DFT results

At the PBE0-D3(BJ) level, gaseous Ga(CH2tBu)Cl2 shows a Ga-C bond distance, center to ligand of 1.945 Å, a Ga-Cl bond distance, center to ligand of 2.136 Å, an IAO partial charge of the central Ga atom of 0.82 e and a net Bader charge on the Ga center of 1.46 e.

At the ωB97X-D3(BJ) level, the product complex of the vapor-phase ligand redistribution Ga(CH₃)₃ + AlCl₃ → Ga(CH₃)₂Cl + Al(CH₃)Cl₂ (in the singlet electronic state) shows an interatomic distance R(Ga-C) for the bond cleaved during the reaction of 4.41 Å, a MBO of the Ga–C bond that breaks in the reaction of 0.00, an interatomic distance R(Al-Cl) for the bond cleaved during the reaction of 2.25 Å, a MBO of the Al–Cl bond that breaks in the reaction of 0.73, a Ga-Cl internuclear distance for the bond formed in going from reactants to products of 2.40 Å and a Mayer bond order of the Ga–Cl bond formed in the reaction of 0.47.

According to ωB97X-D3(BJ), the product complex of the gas-phase ligand exchange Ga(CH3)3 + BCl3 → Ga(CH3)2Cl + BCl2CH3 (singlet) has an interatomic distance R(Ga-C) for the bond cleaved during the reaction of 4.32 Å, a MBO of the Ga–C bond that breaks in the reaction of 0.00, an interatomic distance R(B-Cl) for the bond cleaved during the reaction of 1.97 Å, a MBO of the B–Cl bond that breaks in the reaction of 0.81, a Ga-Cl internuclear distance for the bond formed in going from reactants to products of 2.39 Å and a Mayer bond order of the Ga–Cl bond formed in the reaction of 0.48.

At the ωB97X-D3(BJ) level, gaseous GaMe(PH3)⁻ (doublet, anion of: methyl(phosphine)gallium) (remark: a structure keeps a stray imaginary mode; more diffuse functions might bind the anion more; the ion is at best metastable) shows a gallium–carbon distance of 2.113 Å, a gallium–phosphorus distance of 2.577 Å and an angle C-Ga-P of 89 deg.